First-principles data

glassy La2Hf2O7, reaction Hf-O + H2 → Hf-H + H-O of one molecule with one Hf-O bond, at one 1.98 Å bond picked for a low transition state, with the attacked Hf bonded to 6 O, and the leaving O to 1 Hf and 2 La at angles of 106° and 128° to the bond, before the molecule comes
functional: r²SCAN+rVV10
remark: a learned potential made the glass
Bader charge of the attacked Hf: 2.57 e
Bader charge of the leaving O: -1.34 e

glassy HfAl2O5, reaction Hf-O + H2 → Hf-H + H-O of one molecule with one Hf-O bond, at a 2.11 Å Hf–O bond taken as representative, attacked Hf coordinated to 8 O, leaving O to 2 Al and 1 Hf at angles of 106° and 113° to the bond, FS
functional: r²SCAN+rVV10
remark: a learned potential made the glass; other bonds change too; the attacked bond doesn't fully break
Bader charge of the attacked Hf: 2.59 e
Bader charge of the leaving O: -1.50 e
Bader charge of the molecule's attacking H: -0.53 e
Bader charge of the transferred H: 0.64 e